First-principles data

(311) diamond cubic elemental silicon surface [Fd3̄m], film thickness: 9.8 Å, termination: H
functional: MACE-MPA-0 (machine-learned potential)
surface formation energy with respect to the bulk and H₂ molecules: 0.334 J m-2

Hf₃Ti₂Se₉Te [P3m1], vanadium replacing hafnium (site 1 of 3), on 1 of 9 sublattice sites
functional: r2SCAN
average DOS within approximately ±0.4 eV of the Fermi level: 0.241 states/eV per atom
spin polarisation near the Fermi level: 26.78 %
net spin magnetization integrated over the cell: 1.364 Bohr magnetons
maximum local spin moment: 1.600 Bohr magnetons

ZrTi₃Pt₄Pd₈ [I4/mmm]
functional: r2SCAN
volumetric mass density: 12.78 g/cm³
average nearest-neighbor distance ⟨d_NN⟩: 2.736 Å
length of lattice vector a: 7.802 Å
lattice constant c: 7.968 Å
average distance d_avg from Zr to the 12 nearest atoms: 2.804 Å
average distance d_avg from Ti to the 12 nearest atoms: 2.770 Å

Ca₂NI [P6₃/mmc], neutral calcium-site vacancy (V(Ca)), 32-atom host supercell
functional: LDA
net spin magnetization integrated over the cell: 0.000 Bohr magnetons
maximum local spin moment: 0.000 Bohr magnetons